Computed values

Sc2S2BrI, neutral Sc vacancy (next to 2 I and 4 S) in a sheet, 36-atom cell by DFT (r2SCAN) => height between the outermost atoms 6.580 Å, mean outward shift of the defect site's first shell of neighbours 0.002 Å, largest shift of a host atom 1.609 Å
Sb4SeTe5, neutral Te-site vacancy (site 2 of 3) in a sheet, 20-atom cell by DFT (PBEsol) => height between the outermost atoms 7.303 Å, mean outward shift of the defect site's first shell of neighbours -0.071 Å, largest shift of a host atom 0.213 Å
F8Ge2Sn, neutral F-site vacancy (site 1 of 3) in a sheet, 33-atom cell by hybrid DFT (HSE06) => height between the outermost atoms 3.140 Å, mean outward shift of the defect site's first shell of neighbours 0.095 Å, largest shift of a host atom 1.271 Å
NbW2S5Te, neutral S vacancy (site 4 of 5) in a sheet, 27-atom cell by DFT (r2SCAN) => height between the outermost atoms 3.625 Å, mean outward shift of the defect site's first shell of neighbours 0.174 Å, largest shift of a host atom 0.567 Å
Bi2CaF8, (100)-cut slab, about 8 Å thick (on the ordered crystal's own axes), with H for the outermost F by DFT (PBEsol) => height between the outermost atoms 8.142 Å, distance from a replaced site to the nearest atom of the rest of the film 1.909 Å
rhombohedral HISeZr [R3m], two-dimensional crystal, 2 layers by r2SCAN+D3(BJ) => height between the outermost atoms 11.01 Å, mean spacing of the layers 7.188 Å
CoITe, neutral Co-site vacancy in a sheet, 36-atom cell by DFT (PBEsol) => height between the outermost atoms 3.195 Å, mean outward shift of the defect site's first shell of neighbours 0.050 Å, largest shift of a host atom 0.503 Å
rhombohedral S6Sn2Ti [R-3], two-dimensional crystal, 2 layers by HSE06+D3 => height between the outermost atoms 8.913 Å, mean spacing of the layers 6.057 Å
S4Se2Sn3, As substituting for Se in a sheet, 25% As by DFT (r2SCAN) => height between the outermost atoms 3.399 Å, mean distance from the doped site to its 3 nearest neighbours 2.720 Å, change in area per atom -0.871 %
HIOPb, P substituting for O in a sheet, 25% P by DFT (r2SCAN) => height between the outermost atoms 4.504 Å, mean distance from the doped site to its nearest neighbour 1.413 Å, change in area per atom 6.089 %
V2Pt3S3Se7, neutral Se vacancy (site 6 of 7) in a sheet, 30-atom cell by DFT (r2SCAN) => height between the outermost atoms 3.427 Å, mean outward shift of the defect site's first shell of neighbours 0.001 Å, largest shift of a host atom 0.660 Å
BrClZr, Se substituting for Cl in a sheet, 25% Se by DFT (PBEsol) => height between the outermost atoms 3.729 Å, mean distance from the doped site to its 3 nearest neighbours 2.633 Å, change in area per atom 4.149 %
Hf2Pt2S3Se5, neutral Se-site vacancy (site 3 of 3) in a sheet, 36-atom cell by hybrid DFT (HSE06) => height between the outermost atoms 3.358 Å, mean outward shift of the defect site's first shell of neighbours 0.070 Å, largest shift of a host atom 0.450 Å
rhombohedral BrH2Lu [R-3m], two-dimensional crystal, 2 layers by HSE06+D3 => height between the outermost atoms 17.32 Å, mean spacing of the layers 10.39 Å
Ge6Se8Sn, neutral Ge-site vacancy in a sheet, 30-atom cell by DFT (PBEsol) => height between the outermost atoms 4.064 Å, mean outward shift of the defect site's first shell of neighbours 0.053 Å, largest shift of a host atom 0.944 Å
SrAl2H2, (11-20) film, about 14 Å thick, with Cl for the outermost H by DFT (PBEsol) => height between the outermost atoms 14.88 Å, distance from a replaced site to the nearest atom of the rest of the film 2.221 Å
HfSTe, Br substituting for S in a sheet, 12.5% Br by DFT (r2SCAN) => height between the outermost atoms 3.662 Å, mean distance from the doped site to its 3 nearest neighbours 2.824 Å, change in area per atom -0.060 %
PtSe4Sn, Al substituting for Sn in a sheet, 25% Al by DFT (r2SCAN) => height between the outermost atoms 3.026 Å, mean distance from the doped site to its 6 nearest neighbours 2.569 Å, change in area per atom -2.533 %
LaHBr2 [P63/mmc], sheet, 2 layers by HSE06+D3 => height between the outermost atoms 11.05 Å, mean spacing of the layers 7.167 Å
Hf5S8Se2, neutral Hf vacancy (next to 4 S and 2 Se) in a sheet, 30-atom cell by DFT (r2SCAN) (remark: doubtful: the cell, or its vacuum, may be too small for this result) => height between the outermost atoms 3.592 Å, mean outward shift of the defect site's first shell of neighbours 0.113 Å, largest shift of a host atom 0.689 Å
S2Ta, N substituting for S in a sheet, 12.5% N by DFT (r2SCAN) => height between the outermost atoms 3.086 Å, mean distance from the doped site to its 3 nearest neighbours 2.009 Å, change in area per atom -1.830 %
BiSeBr, neutral Se vacancy in a sheet, 36-atom cell by hybrid DFT (HSE06) => height between the outermost atoms 3.437 Å, mean outward shift of the defect site's first shell of neighbours -0.154 Å, largest shift of a host atom 0.175 Å
triclinic C3NH5Br [P-1], two-dimensional crystal, 1 layer by HSE06+D3 => height between the outermost atoms 4.098 Å, lattice constant a 5.326 Å, lattice constant b 8.851 Å
Ga2InTe3, neutral Ga antisite on the Te site (site 6 of 6) in a sheet, 36-atom cell by DFT (PBEsol) => height between the outermost atoms 5.707 Å, mean outward shift of the defect site's first shell of neighbours -0.308 Å, largest shift of a host atom 0.539 Å